crystal; space group; functional; mixing enthalpy with respect to F-43m ZnS and F-43m ZnTe [meV per atom]
S3TeZn4; #215; r2SCAN+rVV10; 54.55